When a neutral Na vacancy ($\mathrm{V_{Na}}$) (site 5 of 5) in NiNa$_{4}$TeO$_{6}$ (P$\bar{1}$, #2) (48 atoms per supercell, pure elements as reference) is calculated with HSE06, the defect formation energy is 3.60 eV.
When a neutral Hg vacancy ($\mathrm{V_{Hg}}$) in Hg$_{2}$CdS$_{3}$ (C2, #5) (24 atoms per supercell, pure elements as reference) is calculated with PET-OMat-S (machine-learned potential) (remark: doubtful: it includes the strain energy of another functional's geometry), the defect formation energy is 1.62 eV.